Simulation summary

PBE+D3(BJ) predicts that TiOCl (Pmmn) has an E_form of -2.38 eV/atom. Measurements on TiOCl (Pmmn) find a formation enthalpy of -761.5 kJ/mol (FeOCl type, 298 K).